Computed values

According to r2SCAN+rVV10, Rb2Sc2Bi2S (#139) has a shear modulus of elasticity of 17.9 GPa, a Young modulus of 44.9 GPa, a Poisson ratio of 0.26, a density ρ of 5.17 g/cm³, a bulk modulus of 27.8 GPa and a universal anisotropy factor AU of 3.6.
At the DFT-HSE06 level, CsCeHgTe3 (#63) shows a calculated minimum direct band gap of 1.87 eV.
At the DFT-r2SCAN level, Y4Pd3Ga16 (#123) shows a σ_abs/V for a small spherical nanoparticle in water at λ = 400–700 nm of 11 μm²/μm³ and a σ_abs/V for a small spherical nanoparticle in water at λ = 700–1350 nm of 3.2 μm²/μm³.
At the DFT-r2SCAN level, Sc2Zn2In (Cmmm) shows an atomic volume of 19.2 Å^3/atom.
At the r2SCAN+rVV10 level, Tl3Y3PaS8 (R-3m) shows an average Tl Bader charge of 0.63 e, an average Y Bader charge of 2.02 e, an average Pa Bader charge of 2.22 e and an average S Bader charge of -1.27 e.
According to DFT-r2SCAN, Sr2GdRuO6 (#12) has a NN Ru–O separation of 1.95 Å, a NN Gd–O separation of 2.25 Å and a NN Sr–O separation of 2.53 Å.
According to DFT-r2SCAN, LiMgPdSn-type VFeCoAl has an ε1 at 633 nm of 16 and an ε″(633 nm) of 29.
According to DFT-r2SCAN, Mg3MnRh4 (Pmmm) has a magnetic moment of 0.00 μB/atom.
At the r2SCAN+U+rVV10 level, RbSrMnI5 (#15) shows a calculated minimum direct band gap of 3.91 eV and a calculated band gap with SOC of 3.68 eV.
According to r2SCAN+rVV10, KScBr4 (C2/c) has an effective hole mass mh parallel to [10−1] of 1.6 m_0, a hole eff. mass (b direction) of 2.4 m_0 and an effective hole mass 23° away from the [101] direction of 12 m_0.
According to r2SCAN+rVV10, K4InCl5 (#12) has a hole eff. mass (b direction) of 7.2 m_0, an effective hole mass 21° away from the [101] direction of 17 m_0 and an effective hole mass 2° away from the [10−1] direction of 32 m_0.
At the r2SCAN shifted to the HSE06 gap level, SnGe2O6 (#15) shows a long-wavelength limit of the optical refractive index n∞ of 1.76, an electronic dielectric constant of 3.09, a refractive index at 589 nm of 1.78, a Δn (long-wavelength limit) of 0.022, a birefringence at a wavelength of 589 nm of 0.024 and a νd of 41.
At the DFT-r2SCAN level, Sr2CaGa2Ge2 (#71) shows an incompressibility of 46 GPa.
At the r2SCAN+U shifted to the HSE06 gap level, Cr4WF12 (#139) shows a long-wavelength limit of the optical refractive index n∞ of 1.53, an electronic dielectric constant of 2.33, a refractive index at 589 nm of 1.55, a Δn (long-wavelength limit) of 0.018, a birefringence at a wavelength of 589 nm of 0.012 and an E_onset (direct absorption, α = 1/μm) of 3.72 eV.
According to DFT-r2SCAN, Ca3Al3NbSi2O14 (#150) has a calculated band gap Eg of 4.47 eV.
At the DFT-r2SCAN level, CaIr2Sn2 (#129) shows a DOS(EF) (with SOC) of 0.43 per eV per atom.